Crystal  Symmetry  Case  Functional  Remark  Result
LuInI6  C2  sheet, 2 layers  PBEsol+D3  doubtful  orientationally averaged effective hole mass (harmonic average) 0.519 m_e
In2Al2BAs4P  Cm  -  r2SCAN  -  orientationally averaged effective hole mass (harmonic average) 0.171 m_e; energy relative to the composition-weighted average of In2Al2BP5 and In2Al2BAs5 in their Cm forms 23.55 meV per atom
Li6AsPS2Se6  Cm  -  r2SCAN  -  orientationally averaged effective hole mass (harmonic average) 1.147 m_e; energy relative to the composition-weighted average of Li3PSSe3 and Li3AsSSe3 in their Cm forms 0.360 meV per atom
ordered CsCuS0.5Se0.5  Amm2  -  vdW-DF3-opt1  -  orientationally averaged effective hole mass (harmonic average) 0.615 m_e
ZrF4  Ccce  -  rVV10  doubtful  orientationally averaged effective hole mass (harmonic average) 2.949 m_e
PbO  Pnma  atomically thin sheet, 4-layer-thick film  vdW-DF  doubtful  orientationally averaged effective hole mass (harmonic average) 0.993 m_e
SnZr2HfO8  P-42m  -  TM  doubtful  orientationally averaged effective hole mass (harmonic average) 1.973 m_e
SnZnCs2Te4  I-42m  -  LDA  -  orientationally averaged effective hole mass (harmonic average) 0.490 m_e